Crystal, Space group, System, Functional, Result
orthorhombic Y3PSe2, "Immm, orthorhombic", -, derived from VASP (r2SCAN) and from the RPA on formation and cohesion (on r2SCAN's orbitals), RPA–DFT formation energy discrepancy 0.032 eV per atom
orthorhombic CsNa2F3, "Immm, orthorhombic", -, r2SCAN meta-GGA, volume 17.3 Å^3/atom
orthorhombic FePt5, "Cmmm, orthorhombic", (131) surface, r2SCAN meta-GGA, surface energy 1.76 J/m^2
cubic AgBi5S8, "F-43m, cubic", -, HSE06 hybrid DFT, Young's modulus calculated with HSE06 28 GPa; G 10 GPa; K0 54 GPa; minimum shear modulus 9.5 GPa; minimum of the anisotropic Poisson's ratio 0.372
trigonal Y3Zr2N4, "P-3m1, trigonal", (0001) surface, r2SCAN meta-GGA, surface energy 1.15 J/m^2
orthorhombic zinc silicon nitride, "Pna21, orthorhombic", -, HSE06 hybrid DFT, theoretical energy band gap 4.85 eV
cubic Ta2MoRe, "Fm-3m, cubic", -, r2SCAN meta-GGA, magnetic moment 0.00 μ_B/atom
tetragonal Li3Pd4Bi, "I4/mmm, tetragonal", -, r2SCAN meta-GGA, G 24 GPa; E 66 GPa
monoclinic Co2Al9, "P21/c, monoclinic", -, r2SCAN meta-GGA, volume 14.7 Å^3/atom
rhombohedral Co4Ga3Ge, "R3, rhombohedral", -, "r2SCAN+DMFT at 600 K with a fixed double counting, paramagnetic", DMFT gap in the paramagnetic phase 0.0 eV
orthorhombic Zr2Ni3Ga5, "Cmc21, orthorhombic", -, r2SCAN meta-GGA, volume 14.9 Å^3/atom
Hf2Co2Ni5, C2/m, -, r2SCAN meta-GGA, G 80 GPa; E 212 GPa
tetragonal Rb3YF6, "I4/mmm, tetragonal", -, r2SCAN meta-GGA, formation energy from the elements -3.46 eV per atom
orthorhombic Cr2B3, "Cmcm, orthorhombic", "u: 3.9, double counting: fixed, bands: pbesol, kelvin: 600", PBEsol+DMFT at 600 K with U = 3.9 eV and a fixed double counting, share of the density of states projected onto magnetic ions at the poorer gap edge in dynamical mean-field theory (0 if there is no gap or a wide band sets it) 0.00 %
orthorhombic SrCuSn2, "Cmcm, orthorhombic", -, r2SCAN meta-GGA, formation energy from the elements -0.47 eV per atom
triclinic Co13Ir2, "P-1, triclinic", -, r2SCAN meta-GGA, magnetic moment 1.75 μ_B/atom
hexagonal ScMn6GaGe5, "P-6m2, hexagonal", -, r2SCAN meta-GGA, magnetic moment 0.00 μ_B/atom
monoclinic CaLaCrTiO6, "Pc, monoclinic", -, HSE06 hybrid DFT, theoretical energy band gap 3.83 eV
orthorhombic SrInI3, "Cmcm, orthorhombic", (010) surface, r2SCAN+rVV10, surface energy 0.19 J/m^2
O3-type sodium thiochromite, -, -, r2SCAN meta-GGA, formation energy from the elements -1.27 eV per atom
rhombohedral Pd3Te8, "R-3, rhombohedral", -, r2SCAN meta-GGA, volume 25.6 Å^3/atom
triclinic tetrachlorodiphosphine (P2Cl4), "P-1, triclinic", (01-1) surface, r2SCAN+rVV10, surface energy 0.12 J/m^2
tetragonal LuBi2O4Br, "P4/mmm, tetragonal", -, r2SCAN meta-GGA, G 43 GPa; E 110 GPa
alpha-manganese(II) molybdate, -, "double counting: following, bands: r2scan, kelvin: 600", "r2SCAN+DMFT at 600 K, paramagnetic", DMFT band gap in the paramagnetic phase 2.51 eV; largest long-lived local moment along one axis in paramagnetic DMFT 4.80 μ_B; highest DMFT-calculated instantaneous local moment along the quantization axis 4.82 μ_B
monoclinic WSi2O6, "C2/c, monoclinic", -, r2SCAN+U, formation energy from the elements -2.66 eV per atom
triclinic MnGa2, "P-1, triclinic", -, r2SCAN meta-GGA, G 26 GPa; E 69 GPa
LaSiAs3, Pna21, -, r2SCAN meta-GGA, mass density 5.34 g/cm³; signed distance to the hull of all other phases (positive above) 5 meV per atom; cohesive energy 4.24 eV per atom
Zn2Sn2As3P, C2, -, r2SCAN meta-GGA, formation energy from the elements -0.26 eV per atom
orthorhombic MnCoAl5, "Cmcm, orthorhombic", "double counting: fixed, bands: pbesol, kelvin: 600", "PBEsol+DMFT at 600 K with a fixed double counting, paramagnetic", DMFT gap in the paramagnetic phase 0.0 eV; m*/m_band (DMFT) 1.97; Sommerfeld coefficient γ per formula unit from DMFT 12.7 mJ/(mol K²); largest long-lived local moment along one axis in paramagnetic DMFT 1.19 μ_B; highest DMFT-calculated instantaneous local moment along the quantization axis 2.25 μ_B
PtAg2, P-3m1, (01-11) surface, r2SCAN meta-GGA, work function Φ 4.74 eV
tetragonal MnGaSi, "P4/nmm, tetragonal", "double counting: fixed, bands: pbesol, kelvin: 600", PBEsol+DMFT at 600 K with a fixed double counting, share of the density of states projected onto magnetic ions at the poorer gap edge in dynamical mean-field theory (0 if there is no gap or a wide band sets it) 0.00 %; DMFT lasting moment m averaged over the Mn sites 1.83 μ_B
monoclinic Mn2Pd3Sn, "C2/m, monoclinic", (101) surface, r2SCAN meta-GGA, surface energy 1.33 J/m^2